DFT results

- LaCu2BiO2Te2 (Cmm2), Cmm2 order: SevenNet-0 (machine-learned potential) atomic volume 20.5 Å³/atom
- BeIn2SiN4 (I-42m): PBEsol atomic volume 11.6 Å³/atom
- Ca3SnSe4 (P4/mmm): r2SCAN atomic volume 26.7 Å³/atom
- Cs2SnH5F (I4mm): r2SCAN atomic volume 20.2 Å³/atom